Computed values

Crystal, Case, Theory, Remark, Relative TS energy ΔETS (w.r.t. the gas-phase reactant and guest-free glass) [eV], Barrier height from the molecule's lowest-energy configuration adjacent to the bond [eV]
borosilicate glass with four B to 15 Si (modelled as Si30B8O72), "reaction Si-O + H2O → Si-OH + H-O of one molecule with one Si-O bond, at one 1.62 Å bond picked as typical, with the attacked Si bonded to 4 O, and the leaving O to 2 Si at an angle of 136° to the bond", r2SCAN+rVV10, "barely checked against measurements; the glass is a bond-switching model; probably about 0.2 eV too low, to judge by coupled cluster on molecules; the highest of 2 saddles", 1.23, 1.32